At the r²SCAN+rVV10 level, the etch step (*Ge)3GeH + H2(g) → (*Ge)2GeH2 + *GeH (H2 breaking the Ge-Ge back bond) on Ge(111), with one H on each top Ge atom (1.25 nm² cell) shows a length of the new Ge-H bond in the product (shorter of two) of 1.53 Å and a length of the new Ge-H bond in the product (longer of two) of 1.54 Å. At the r²SCAN+rVV10 level, the etch step (*Ge)GeF3 + HF(g) → *GeH + GeF4(g) (HF breaking the last Ge-Ge back bond; once the site has reacted with 2 F2) on (100)-(2×1) Si$_{0.5}$Ge$_{0.5}$ with one F on each dimer atom (1.22 nm² surface cell) (remark: one random arrangement of the alloy) shows a bond length of the newly formed Ge–H bond in the product state of 1.52 Å.